Computed values

r2SCAN with HSE06 band edges predicts that C_N in InGa2N3 in Cmc2_1 (Wyckoff 4a, (x, y, z) = (0, 0.19, 0.59), μ_i fixed by the compound's decomposition products) has a defect formation energy of the +1 charge state for E_F at the valence band edge of 3.45 eV, a defect formation energy of the 0 charge state for E_F at the valence band edge of 3.37 eV and a defect formation energy of the -1 charge state for E_F at the valence band edge of 4.36 eV.

r2SCAN with HSE06 band edges gives La on Ba's site in BaAgScS3 in Pnma (in the growth that favours it most) a defect formation energy of the +1 charge state for E_F at the valence band edge of 0.19 eV and a defect formation energy of the 0 charge state for E_F at the valence band edge of 2.03 eV.